First-principles data

optB88-vdW//rev-vdW-DF2 predicts that H loss from cyclo[CH(O)CHCHCHCHCH]* to the surface, giving cyclo[CCH(O)CHCHCHCH]* + H*, on Mo(111) (remark: the same calculation in rev-vdW-DF2 missed its lab check) has a forward activation barrier from the adsorbed reactant of 0.74 eV.
RPBE//rev-vdW-DF2 gives the reaction NH2NH* → NH2N* + H* on Rh(211) a forward activation barrier from the adsorbed reactant of 1.09 eV.
optB88-vdW//rev-vdW-DF2 predicts that the splitting of SiH$_3$SiH$_2$SiH$_2$* into SiH$_3$SiH$_2$* and SiH$_2$* on the tetragonal WSi$_2$(112) surface with silicon as the outermost layer (remark: the same calculation in rev-vdW-DF2 missed its lab check) has a forward activation barrier from the adsorbed reactant of 0.74 eV.
rev-vdW-DF2 predicts that the reaction Al(CH2CHCH2)(N(CH3)2)2* → Al(N(CH3)2)2* + CH2CHCH2* on Al/Co-terminated CoAl(110) (remark: this method missed its lab check; the program warned about an electronic state) has a forward activation barrier from the adsorbed reactant of 0.50 eV.
r²SCAN+rVV10//rev-vdW-DF2 predicts that the breakup of surface-bound SiF$_2$I into surface-bound SiF$_2$ and I fragments on (021)-oriented, Si-terminated C49 TiSi$_2$ (crystal axes chosen so that a < c < b) (remark: the same calculation in rev-vdW-DF2 missed its lab check; a pose with a barely broken bond is lower; the surface itself rearranges; an earlier saddle may be higher) has a forward activation barrier from the adsorbed reactant of 0.06 eV.
RPBE//rev-vdW-DF2 gives the splitting of adsorbed Mo(OH)Cl$_4$ into adsorbed MoOCl$_4$ and one hydrogen adatom on the silicon-terminated (10-11) plane of hexagonal MoSi$_2$ (remark: the surface itself rearranges) a forward activation barrier from the adsorbed reactant of 0.88 eV.
RPBE//rev-vdW-DF2 gives the bond scission of adsorbed WOCl$_2$ that gives WOCl* and Cl* on tungsten (110) a forward activation barrier from the adsorbed reactant of 0.24 eV.
rev-vdW-DF2 gives the bond scission of adsorbed HN(CH$_3$)$_2$ that gives CH$_3$NHCH$_2$* and H* on copper (111) (remark: this method missed its lab check) a forward activation barrier from the adsorbed reactant of 1.30 eV and a saddle-point energy with respect to the gaseous reactant of 0.43 eV.